tetragonal CaMgPb₂P₄ (space group I4̄) was studied in DD-RSH-CAM, where its calculated E_gap equals 1.03 eV.
Within rVV10, triclinic YGaI₂Cl₂ (space group P1̄) is found to have a m_h* (harmonic average over directions) of 0.721 m_0.
hexagonal Fe₃Ni (space group P6₃/mmc) (P = 8 GPa) was studied in EAM (force field), where its volume equals 11.0 Å3/atom.
Within DFT (r2SCAN), monoclinic Sr₂UCu₂S₅ (space group C2/m) ([001] axis strained uniaxially by +3%) is found to have a maximum atom-resolved spin moment of 2.089 μ_B.